Simulation summary

Q: What does GGA-PBEsol give for Pb2S3Se3Sn4 in P2/m, no. 10 ((001) biaxial strain, ε = +0.8%)?
A: The longest distance from Sn to its first shell of neighbours is 2.943 Å and the strain normal to the (001) plane is -0.857 %.

Task: estimate the rev-vdW-DF2 result for GeMgO4Sn2 in Cm, no. 8 (under an applied pressure of 1 GPa).
Answer: longest distance from Sn to its first shell of neighbours 2.355 Å and change in volume -2.540 %

Q: What does PBE+D3(BJ) give for SnGeF8 in C2/m (+2% uniaxial strain along [010])?
A: The longest distance from Sn to its first shell of neighbours is 2.084 Å and the mean transverse strain is -0.116 %.

Task: estimate the GGA-PBEsol result for AuPdSn8 in C222, no. 21 ((010) biaxial strain, ε = -0.8%).
Answer: longest distance from Sn to its first shell of neighbours 3.029 Å and strain normal to the (010) plane 0.847 %